DFT results

According to transition-state theory on r2SCAN+rVV10, MoCl5 adsorbed on a full inhibitor layer of pivalic acid (bound by tBuCOOH + OH* → C5H9O2* + H2O; 2.8 per nm²), less one molecule per cell, on a-SiO2 with an OH site density of 4.1 sites/nm² (1.45 nm² cell, gas at 10 Pa) (remark: not checked against measurements; one patch of a glass that a learned potential made; the slab has a lower form; with estimated vibrations) has a log10 of the equilibrium fractional coverage by the intact molecule, ignoring reactions (400 °C) of -5.7.